r²SCAN+rVV10 predicts that the band of the symmetric Ge-H stretch of GeH3 bonded to Si (one mode per cell) at the reacting site after the step Ge2H6(g) → GeH3* + GeH3* (at the two atoms of one dimer (bare Si and bare Ge)) on otherwise hydrogen-saturated 2×1 silicon (001) surface (2.4 nm² surface cell) (remark: not checked against measurements; the product may have lower forms) has a surface-normal component of the infrared intensity per cell of 17 km/mol.

r²SCAN molecular dynamics predicts that the recoil ejection of HfCl from the surface of clean amorphous HfO2 after addition of HCl at 0.8 nm⁻² (single trajectory, 25.37 eV kick to the whole HfCl group along the outward normal (5 Hf-O surface bonds, Hf 2.21 Å below the topmost atom), 1.19 nm² cell at 0 K, fragment taken as the kicked atoms with the ligands they carried, less any lost on the way) (remark: may be off, as the trajectory didn't conserve energy well; a learned potential made the glass) has a rise of the departing fragment at a time of 11.8 fs of 0.56 Å, a rise of the departing fragment at a time of 22.3 fs of 1.03 Å, a rise of the departing fragment at a time of 34.3 fs of 1.52 Å, a rise of the departing fragment at a time of 47.8 fs of 2.02 Å, a rise of the departing fragment at a time of 62.8 fs of 2.51 Å and a rise of the departing fragment at a time of 80.8 fs of 3.03 Å.

r²SCAN on r²SCAN+rVV10 geometries gives a C atom (in C5H5Mg; bonded to H, 2 C and Mg; one of 2 alike) of reacted MgCp2 (split into C5H5Mg (on N and Si) and C5H5 (on Si)) on bare (0001) β-Si3N4 (adsorption density 0.67 nm⁻²) (remark: the surface is metastable, as it has a lower form; other products may be lower) a Q_Bader of C (ground state) of -0.09 e, a Bader charge on C in the core-hole state, including the charge of the hole of -1.25 e and an extra electrons in the adsorbate's Bader volumes with the core hole relative to the ground state (overestimate of charge transfer) of 0.34.

HSE06//r²SCAN+rVV10 gives the removal of one surface atom as SiBr(g) on Br-substituted H/4H-SiC(0001) (one H atop each outermost Si, 1.0 H per nm² replaced) (0.98 nm² supercell) (remark: not checked against measurements; an upper bound; on the hexagonally stacked one of this polytype's two terraces) a removal energy at the easiest site found, with any ligands taken from the surface of 9.28 eV.